Simulation summary

We ran LDA on Ti3N4 [C2/m] and found that its formation enthalpy is -1.7 eV per atom.
We ran PBEsol on RbNaZn2Bi2 [P-3m1, no. 164] and found that its formation enthalpy is -0.2 eV per atom.
When Zr3MoRu2 [P4/mmm] is calculated with PET-OMAD-S (machine-learned potential), the formation enthalpy is -0.4 eV per atom.
When NbMoAl [Imma, no. 74] is calculated with r²SCAN+rVV10 (remark: doubtful: it includes the strain energy of another functional's geometry), the formation enthalpy is -0.2 eV per atom.
When Ba2AuSi [R3m, no. 160] is calculated with r²SCAN+SOC, the formation enthalpy is -0.6 eV per atom.
When Lu2Mn3NiGe4 [C222, no. 21] is calculated with r²SCAN (remark: doubtful), the formation enthalpy is -0.5 eV per atom.
We ran PBEsol on La3Ge [Pm-3m, no. 221] and found that its formation enthalpy is -0.4 eV per atom.
When ordered AlAs0.6Sb0.4 [Imm2, no. 44] is calculated with LDA (remark: doubtful: it includes the strain energy of another functional's geometry), the formation enthalpy is -0.3 eV per atom.